DFT results

Sc2FePt (space group P4/mmm), (110) surface, 9.0 Å film by mBEEF -> calculated band gap 0.0 eV
CoNi3 (space group P-6m2) by HSE06 -> calculated band gap 0.0 eV
Rh₃Ni (space group Pm3̄m, no. 221) by v2-sregTM -> calculated band gap 0.0 eV
Ag₄Cu₅, film, in (001) orientation,, around 12 Å thick, {531} surface in the parent cubic setting, substitutional Pt on the outermost Ag sites by HSE03 -> calculated band gap 0.0 eV